When an In atom (neighbours O at 2.06, 2.09, 2.11 and 2.12 Å; nearest metal Ga at 3.12 Å; 2.24 Å from the defect) at an O vacancy (charge +1; the missing O was bonded to 3 In; nearest metals In at 2.0 Å, In at 2.2 Å, In at 2.3 Å, Ga at 3.3 Å and Ga at 3.7 Å) in amorphous InGaZnO4 of low density (4.75 g/cm³) is calculated with LAK on r²SCAN geometries (remark: not checked against measurements; a learned potential made the glass; the isotropic part lacks core polarization; this form is never the stable one in HSE06), the ¹¹⁵In hyperfine tensor average (Axx + Ayy + Azz)/3 is 373 MHz, the principal ¹¹⁵In hyperfine coupling constant of least magnitude is 358 MHz, the middle eigenvalue of the In-115 hyperfine matrix (ordered by magnitude) is 360 MHz and the largest-magnitude eigenvalue of the In-115 hyperfine matrix is 401 MHz.